Simulation summary

PBE+D3(BJ) run on Re2 S3 Se1 (space group P3m1, #156) finished: lowest optical phonon at the zone centre (negative if imaginary) = 28.67 cm⁻¹